compound & symmetry & functional & magnetization M [μ_B/atom] \\
\hline
Ni4Cd2Ga3 & I4/mmm & r2SCAN & 0.00 \\
NiAs-type niobium monosulfide & #194 & r2SCAN & 0.00 \\
RbZr4Cl5 & P2/c & r2SCAN+rVV10 & 0.00 \\
Ti$_5$Li$_4$O$_{12}$ & #15 & HSE06 & 0.00 \\
MoHf$_4$Te$_4$ & #87 & r2SCAN & 0.00 \\
SnZn$_{11}$Te$_8$Se$_4$ & #1 & r2SCAN+rVV10 & 0.00 \\
CdS$_2$ & #14 & r2SCAN+rVV10 & 0.00 \\
Ag6AuSc5(SeO4)12 & C2/m & HSEsol & 0.00 \\